First-principles data

crystal; space group; case; method; remark; result
ZrCo₂Si₂; I4/mmm; geometry optimized at the r²SCAN level; r2SCAN with spin–orbit coupling; -; "product ρλ of resistivity and mean free path (constant mean free path, along a) 16.9 ×10⁻¹⁶ Ω m²; product ρλ of resistivity and mean free path (constant mean free path, along c) 8.73 ×10⁻¹⁶ Ω m²; product ρλ of resistivity and mean free path (constant mean free path, from the conductivity's mean over directions) 12.9 ×10⁻¹⁶ Ω m²"
MoO(NH)Cl₂* → MoO(NH)Cl* + Cl* on the Mo/N-terminated β-Mo₂N(001) surface; -; -; harmonic transition-state theory on RPBE//rev-vdW-DF2; the program warned about an electronic state; "log10 of the forward rate constant in s⁻¹ (200 °C) 9.3; log10 of the forward rate constant in s⁻¹ (300 °C) 9.9; log10 of the forward rate constant in s⁻¹ (400 °C) 10.4; log10 of the backward rate constant in s⁻¹ (300 °C, per site at unit coverages) 11.8"
β-Si₃N₄(0001) (NH₂: 6.0 nm⁻², NH: 6.0 nm⁻²); -; "band of the Si-N stretch of NH2 bonded to Si (mixed with the motion of the slab's own bonds; skeletal bend at Si bonded to four N; 9 modes per cell), cell area 1.5 nm²"; DFT-PBEsol; -; mean length of the stretching bonds 1.732 Å
Mo(N(CH₃)₂)2 adsorbed on a (110)-oriented, silicon-terminated Mo₃Si substrate; -; -; r2SCAN+rVV10//rev-vdW-DF2; the same calculation in rev-vdW-DF2 missed its lab check; formation energy (against Mo(s), CH4(g), NH3(g) and H2(g)) 2.78 eV
4H-SiC; P63mc; interstitial Fe, 4H polytype, charge 0, spin 1, about C3v symmetry, nucleus: Si with 4 C at 1.87 to 1.94 Å and 1 Fe at 2.33 Å, 2.33 Å from the atom with the most spin, mean of 3 alike; DFT-HSE06; the isotropic part lacks core polarization; "principal ²⁹Si hyperfine value (smallest in size) -0.07 MHz; principal ²⁹Si hyperfine value (middle in size) 1.53 MHz; principal ²⁹Si hyperfine value (largest in size) -3.69 MHz"
SiHCl* → SiH* + Cl* on Ir(111); -; -; optB88-vdW//rev-vdW-DF2; not checked against measurements; reaction energy (each species adsorbed separately) -0.15 eV
SiCl₃OC(CH₃)(CHC(CH₃)(O))(ads) → acac(ads) + SiCl₃(ads) on NiSi(111) (Ni/Si-terminated); -; acac: acetylacetonate; rev-vdW-DF2; "this method missed its lab check; a lower, chelated state may have been missed; only an estimate, as no saddle converged"; activation barrier from the adsorbed reactant 1.13 eV
isolated system of one neutral silicon atom and one neutral manganese atom; -; zero of energy at infinitely separated atoms, lowest electronic state obtained; scalar-relativistic r2SCAN; not checked against measurements; "interaction energy (1 Å apart) 60.01 eV; interaction energy (1.1 Å apart) 37.18 eV; interaction energy (1.2 Å apart) 23.66 eV; interaction energy (1.3 Å apart) 14.91 eV; interaction energy (1.4 Å apart) 9.093 eV; interaction energy (1.5 Å apart) 5.125 eV"
YPd; Cmcm; a < c < b; RPBE; -; "lattice constant a 3.781 Å; lattice constant b 10.664 Å; lattice constant c 4.626 Å"
OSiMe3/OH-terminated a-SiO₂ (2.1 and 2.1 groups/nm², respectively); -; "band of the rock of CH3 bonded to Si (mixed with the antisymmetric Si-C stretch of CH3 bonded to Si; the 2nd highest in wavenumber of 3 such; 6 modes per cell), cell area 1.5 nm²"; DFT-PBEsol; "not checked against measurements; one small patch, and a learned potential made the glass; rough, from few k-points"; infrared intensity (per cell, summed over both in-plane directions) 220 km/mol
Al substituting for Ni at the Σ5 (210)[001] symmetric tilt grain boundary in CsCl-type NiAl; -; 2.73 solute atoms per nm²; PBEsol + Landauer transport; "the same calculation in r2SCAN missed its lab check on pure metals' clean boundaries; may not be converged"; "specific resistance added to the clean boundary's 0.153 fΩ m²; specific resistance 0.936 fΩ m²; mean electron reflection probability 48.9 %; Landauer conductance per area 0.5226 ×10¹⁵ S/m²"
gaseous InF3(py)⁺; -; doublet, in loosely held pieces, cation of: trifluoro(pyridine)indium; ωB97X-D3(BJ); -; zero-point energy 2.549 eV
low-density non-crystalline InGaZnO₄ (mass density 5.24 g/cm³); -; "O atom (bonded to 1 In, 1 Ga and 1 Zn; to 2 In, 1 Ga and 1 Zn without the defect; 3.74 Å from the defect) at interstitial H (charge -1; as H on metal; nearest metals In at 1.9 Å, In at 2.1 Å, Ga at 3.1 Å, Ga at 3.1 Å and Zn at 3.4 Å)"; LAK on r2SCAN geometries; "such values missed their lab check; a learned potential made the glass; usually not the lowest form at this charge"; quadrupole coupling C_Q of ¹⁷O -2.58 MHz
Ga-Zn-O in the amorphous phase (Ga:Zn at. ratio 5:1); -; "Zn atom (bonded to 4 O; 3.25 Å from the defect) at interstitial H (charge -1; as H on metal; nearest metals Ga at 1.6 Å, Ga at 2.1 Å, Ga at 3.0 Å, Ga at 3.1 Å and Zn at 3.3 Å)"; DFT-r2SCAN; "such values missed their lab check; a learned potential made the glass; usually not the lowest form at this charge; includes a lasting rearrangement of the glass"; "quadrupole coupling C_Q of ⁶⁷Zn -28.9 MHz; field-gradient asymmetry η 0.66"
H-covered Si(110); -; band of the bend of SiH bonded to three Si (4 modes per cell) at the reacting site before the step H* + H* → H2(g) (at two bonded surface atoms (Si-H and Si-H)), 1.3 nm² cell; r2SCAN+rVV10; -; "harmonic wavenumber of the band's lowest mode 610 cm-1; harmonic wavenumber of the band's highest mode 645 cm-1"
breakdown of CH₂CO already adsorbed on molybdenum (110) into CH₂* and CO*; -; -; optB88-vdW//rev-vdW-DF2; the same calculation in rev-vdW-DF2 missed its lab check; "activation barrier from the adsorbed reactant 0.78 eV; energy of the transition state relative to the gas-phase reactant -2.01 eV"
Cu₂O(100) with bridging OH at an areal density of 5.6/nm², standing in for copper's native oxide; -; reaction O-H* + Ru(EtCp)(dmpd) → O-Ru(EtCp)* + Hdmpd (Ru(EtCp)(dmpd) = (2,4-dimethylpentadienyl)(ethylcyclopentadienyl)ruthenium), 1.43 nm² supercell; optB88-vdW//r2SCAN+rVV10; "r2SCAN+rVV10 missed its lab check on barriers; the saddle may be that of another motion"; transition-state energy (relative to the separated reactants) 0.04 eV
gaseous GeMe3(O2CH); -; name: (formato)trimethylgermane; r2SCAN-D4//ωB97X-D3(BJ); not checked against measurements; "vertical ionization energy 9.66 eV; adiabatic ionization energy 8.90 eV"
interstitial-type O defect near the boundary of non-crystalline SiO₂ on non-crystalline InGaZnO₄; -; 1.7 Å into the amorphous InGaZnO4 from interface 2, bonded to 1 O at charge +2, bonded to 1 Ga + 1 In + 1 Zn at charge -2; TASK; "one site in one model; a metastable level in HSE06; the glass itself may hold the carrier; not converged with the cell's size; the same calculation in HSE06 missed its lab check"; transition level above valence band of amorphous InGaZnO4 (-1/-2) 0.76 eV
binding of the H₂NSO₃⁻ anion to [Cu(H₂O)₆]²⁺ yielding [Cu(H₂NSO₃)(H₂O)₅]⁺ + H₂O in water; -; ligand, in any protonation state: sulfamate; PBE0-D3(BJ)/SMD//B3LYP-D4 with 12 explicit outer waters; "the same calculation in ωB97M-V/SMD missed its lab check; the method's mean absolute error on like measurements is 2.2 log units"; log10 of the binding constant at 25 °C 3.5
reaction of AlF₃ with HCOOH to form Al(HCOO)F₂ and HF in the gas phase; -; -; PBE0-D3(BJ)//ωB97X-D3(BJ); -; reaction enthalpy at 298 K -37.3 kJ/mol
gas-phase dissociative ionization e⁻ + GeCl2(py) → GeCl2 + pyridine⁺ + 2 e⁻; -; py: pyridine; ωB97M-V//ωB97X-D3(BJ); not checked against measurements; thermochemical threshold energy at 0 K 10.09 eV
atomic N adsorbed on Si-terminated tetragonal MoSi2(112) precovered with 9.7 N per nm²; -; surface cell area 1.24 nm²; optB88-vdW//rev-vdW-DF2; "the same calculation in rev-vdW-DF2 missed its lab check on clean surfaces; the surface itself rearranges; the layer rearranges into a lower form than its reference; the layer has a lower arrangement that the search missed; may include a further rebuilding of the surface"; "formation energy (against NH3(g) and H2(g)) 0.16 eV; change in adsorption energy from the clean surface (positive if weaker) 0.38 eV"
diffusion of the interstitial H along the coincidence interface of Al3Sc(111) with O-terminated α-quartz SiO2(0001); -; lattices matched 3:4 by surface cells, in-plane rotation 30°, SiO₂ lattice strained to fit by 1.7% and 1.7%; RPBE; "the same calculation in r2SCAN missed its lab check; an idealized interface; a lower structure may exist"; segregation energy from the same defect in bulk Al3Sc (negative if bound) -1.23 eV
gaseous ZnCl(OtBu); -; name: (tert-butoxo)chlorozinc; B2GP-PLYP-D3(BJ)//ωB97X-D3(BJ); not checked against measurements; "vertical ionization energy 9.81 eV; adiabatic ionization energy 9.33 eV; adiabatic electron affinity 0.73 eV; anion vertical detachment energy 2.08 eV"
bare W(110); -; ordered monolayer of the sulfonic acid C6H6O3S (R-SO3H → RSO3* + ½ H2, R = phenyl), 4.72 molecules per nm², 2 per cell; rev-vdW-DF2; this kind of calculation missed its lab check; monolayer thickness (from the uncoated surface's top atom to the molecules', not counting H) 7.2 Å
one Br atom on free-standing monolayer h-BN with a divacancy; -; -; HSE06-D3(BJ) on r2SCAN+rVV10 geometries; barely checked against measurements; "binding energy (at its deepest site, against the free atom, positive if bound) 3.72 eV; energy relative to ½ Br2 (at its deepest site) -2.57 eV; energy relative to an adatom on the pristine sheet (at its deepest site) -3.29 eV"
single As-for-Si substitution 0.4 Å under the terminating Sc plane of ScSi(010); -; axes c < a < b; RPBE on rescaled rev-vdW-DF2 geometries; the same calculation in rev-vdW-DF2 missed its lab check on pure metals; "substitution energy (As taken from gaseous AsH3 minus 3/2 H2, Si returned to solid Si) -0.77 eV; segregation energy (from the like site 5.4 Å deep, negative if this site is favored) -0.21 eV"
clean GaN(0001)-(2×2) surface with Ga adatoms; -; neutral Be atom on Ga's site, 1.05 nm² surface cell; HSE06-D3(BJ)//r2SCAN+rVV10; "r2SCAN+rVV10 missed its lab check; the polar slab has an unscreened field"; "segregation energy from the fifth atomic layer to an adatom's place (negative if favourable) 1.69 eV; segregation energy from the fifth atomic layer to the top atomic layer (a threefold site) (negative if favourable) -0.74 eV; segregation energy from the fifth atomic layer to the third atomic layer (negative if favourable) -0.18 eV"
bare AlN(101̄0) following fluorine adsorption, 8.6 × 10¹⁴ cm⁻² F added; -; reaction F(g) → F(surface), 0.93 nm² surface cell; r2SCAN+rVV10; "not checked against measurements; a rebuilt layer, which a real surface needn't reach"; mean reaction energy (from zero up to this coverage) -5.20 eV
CsCl-type NiAl(110) / about 10 Å of melt-quenched TaN / CsCl-type NiAl(110) junction; -; minimum-energy sample out of 3 small ones, bottom layer first, close-packed directions ∥; PBEsol + Landauer transport; "the same calculation in r2SCAN missed its lab check on sharp joins of pure metals; a learned potential made the glass"; "specific resistance 3.42 fΩ m²; mean electron reflection probability 78.2 %; Landauer conductance per area 0.2284 ×10¹⁵ S/m²"
rock salt ZnO with Cd on 25% of the cation sites; -; stress-free, one quasi-random Zn36Cd12O48 cell; DFT (LDA); the same calculation in HSE06 missed its lab check; calculated band gap (counting any defect levels) 0.41 eV